Task: estimate the r2SCAN result for Rb2Co3S4 in Ibam.
Answer: m*_DOS (electrons) 5.7 m0, N_c at room temperature 3.4e+20 per cm³, CB1–CB2 separation within the CBM spin channel 0.00 eV, hole effective mass 12 m0, m*_DOS,h 17 m0 and effective density of states at the valence band edge at room temperature 1.8e+21 per cm³